When Cs3Sn2GeBr9 (P-3m1) is calculated with r2SCAN+rVV10, the E$_{form}$ is -1.3 eV/atom.

When Ni$_{2}$LuSi$_{2}$ (No. 139) is calculated with DFT-r2SCAN, the E$_{form}$ is -0.8 eV/atom.

We ran DFT-r2SCAN on GaRhSr (No. 62) and found that its E$_{form}$ is -0.6 eV/atom.

We ran DFT-r2SCAN on Rb$_{2}$ZnC$_{2}$O$_{6}$ (No. 12) and found that its E$_{form}$ is -1.7 eV/atom.

We ran DFT-r2SCAN on Bi$_{3}$Pd$_{4}$ (No. 139) and found that its E$_{form}$ is -0.2 eV/atom.

When Sc7Au3N2 (Cmmm) is calculated with DFT-r2SCAN, the E$_{form}$ is -1.2 eV/atom.

When NiCa$_{6}$Sr$_{2}$ (No. 225) is calculated with DFT-r2SCAN, the E$_{form}$ is 0.0 eV/atom.

We ran DFT-r2SCAN on GdCuZn2 (Cmcm) and found that its E$_{form}$ is -0.3 eV/atom.

We ran r2SCAN+U on MnTiS$_{3}$O$_{12}$ (No. 161) and found that its E$_{form}$ is -1.9 eV/atom.

When (HBr)2(HI) (Cmc21) is calculated with r2SCAN+rVV10, the E$_{form}$ is -0.2 eV/atom.

When AlTa$_{5}$Si$_{2}$ (No. 140) is calculated with DFT-r2SCAN, the E$_{form}$ is -0.6 eV/atom.

We ran DFT-r2SCAN on Ca2Pt2Si (C2/c) and found that its E$_{form}$ is -1.1 eV/atom.

We ran r2SCAN+U+rVV10 on humboldtine (FeC$_{2}$O$_{4}$·2H$_{2}$O) and found that its E$_{form}$ is -1.2 eV/atom.

We ran DFT-r2SCAN on SnCu$_{5}$Sc$_{12}$ (No. 71) and found that its E$_{form}$ is -0.3 eV/atom.

When GdS$_{2}$Br$_{2}$ (No. 2) is calculated with r2SCAN+rVV10, the E$_{form}$ is -1.5 eV/atom.

When Ti$_{4}$LaSe$_{8}$ (No. 166) is calculated with DFT-r2SCAN, the E$_{form}$ is -1.5 eV/atom.

We ran DFT-r2SCAN on Ir$_{4}$ZrCa (No. 216) and found that its E$_{form}$ is -0.6 eV/atom.

We ran r2SCAN+rVV10 on Ba$_{2}$OS (No. 166) and found that its E$_{form}$ is -2.6 eV/atom.

When Cr$_{2}$Sc$_{2}$C$_{3}$ (No. 12) is calculated with DFT-r2SCAN, the E$_{form}$ is -0.4 eV/atom.

We ran DFT-r2SCAN on Sn$_{8}$Ba$_{2}$Sb (No. 2) and found that its E$_{form}$ is -0.3 eV/atom.

We ran DFT-r2SCAN on TiBaPoO$_{6}$ (No. 163) and found that its E$_{form}$ is -2.2 eV/atom.

We ran DFT-r2SCAN on Pd3Pt2Bi2 (C2/m) and found that its E$_{form}$ is -0.1 eV/atom.

When Rh$_{9}$La$_{2}$B$_{6}$ (No. 191) is calculated with DFT-r2SCAN, the E$_{form}$ is -0.7 eV/atom.

When Sr8Ru3N8 (C2/m) is calculated with DFT-r2SCAN, the E$_{form}$ is -0.7 eV/atom.